{"formula": "Y2HfN3", "sg": "C2/m", "xc": "PBEsol", "N(E) within ~0.4 eV of EF [states/eV per atom]": 0.179}